First-principles data

[PET-MAD-S 1.6 (machine-learned potential)] AuPd2W3Hf6 (Cmmm): formation enthalpy = -0.3 eV per atom
[r2SCAN-L] Ta3ZnB8 (P6/mmm) (remark: doubtful: it includes the strain energy of another functional's geometry): formation enthalpy = -0.4 eV per atom
[r2SCAN+SOC] SnCSi (P-3m1): formation enthalpy = 0.4 eV per atom
[WC] ZnTiN2 (I-42d): formation enthalpy = -1.2 eV per atom
[PET-OMat-S (machine-learned potential)] VW4C5 (P-6m2): formation enthalpy = -0.2 eV per atom
[MS0] Mg3Cd3Pt4Au2 (I4/mmm): formation enthalpy = -0.5 eV per atom
[r²SCAN] YPt2Li (I4/mmm): formation enthalpy = -1.0 eV per atom
[LDA] CaYAgTe3 (Cmcm) (remark: doubtful: it includes the strain energy of another functional's geometry): formation enthalpy = -1.2 eV per atom
[r²SCAN] GaNiRhSc (F-43m): formation enthalpy = -0.7 eV per atom
[HSE06] Zn2BN2Cl (C2/c): formation enthalpy = -0.7 eV per atom
[optB88-vdW] GaTiB (P-6m2): formation enthalpy = -0.3 eV per atom
[PBEsol] AlRhTi (P63/mmc): formation enthalpy = -0.8 eV per atom